FeNi2 in I4/mmm, (110) surface, 3.5 Å film by DFT (PBEsol) -> average DOS within approximately ±0.2 eV of the Fermi level 1.131 states/eV per atom, spin polarization near E_F -64.89 %, highest spin magnetic moment among all atomic sites 2.897 μB
(101) Hf₃Ge₂ surface in P4/mbm, 4.9 Å film by HSE06 hybrid DFT -> average DOS within approximately ±0.2 eV of the Fermi level 0.504 states/eV per atom
(112̄0) BaSrZnAl surface in R3m, 6.7 Å film by r2SCAN+SOC -> average DOS within approximately ±0.2 eV of the Fermi level 1.096 states/eV per atom
(110) HfZr₂CN₂ surface in I4/mmm, 9.1 Å film by r2SCAN meta-GGA -> average DOS within approximately ±0.2 eV of the Fermi level 0.205 states/eV per atom
(001) Ta₂WO₆ surface in P4₂/mnm, 4.2 Å film by DFT (PBEsol) -> average DOS within approximately ±0.2 eV of the Fermi level 0.683 states/eV per atom
Cd₄SnS₅ in I4/mmm by r2SCAN+SOC -> average DOS within approximately ±0.2 eV of the Fermi level 0.084 states/eV per atom
Mg3La in P63/mmc, (0001) surface, 5.2 Å film by vdW-DF-C09 -> average DOS within approximately ±0.2 eV of the Fermi level 1.210 states/eV per atom
W in Pm-3n, (110) surface, 15.1 Å film by rev-vdW-DF2 -> average DOS within approximately ±0.2 eV of the Fermi level 0.787 states/eV per atom
(110) MgNi₂Al surface in Fm3̄m, 8.3 Å film by DFT (PBEsol) -> average DOS within approximately ±0.2 eV of the Fermi level 0.480 states/eV per atom
V2Au in C2/m by DFT (PBEsol) -> average DOS within approximately ±0.2 eV of the Fermi level 1.002 states/eV per atom
(110) Zr₅Ti₄Ir₄ surface in I4/m, 22.4 Å film by DFT-LDA -> average DOS within approximately ±0.2 eV of the Fermi level 1.073 states/eV per atom
(110) HfZr₃N₄ surface in P4/mmm, 9.1 Å film by r2SCAN+SOC -> average DOS within approximately ±0.2 eV of the Fermi level 0.417 states/eV per atom
(110) NbNi surface in P4/mmm, 3.8 Å film by optB88-vdW -> average DOS within approximately ±0.2 eV of the Fermi level 1.118 states/eV per atom
Cr₂Pt₆B, thin film exposing the (111) face, about 14 Å thick (on the ordered crystal's own axes), with Mo for the outermost Cr by DFT (PBEsol) -> average DOS within approximately ±0.2 eV of the Fermi level 0.807 states/eV per atom, spin polarization near E_F 64.74 %, highest spin magnetic moment among all atomic sites 3.415 μB
Mg₃Y₃CuSi₂ in P6̄2m by r2SCAN meta-GGA -> average DOS within approximately ±0.2 eV of the Fermi level 0.256 states/eV per atom
La₃Pt₃P₂, thin film exposing the (001) face, about 8 Å thick (on the ordered crystal's own axes), with Pd for the outermost Pt by HSE06 hybrid DFT -> average DOS within approximately ±0.2 eV of the Fermi level 0.257 states/eV per atom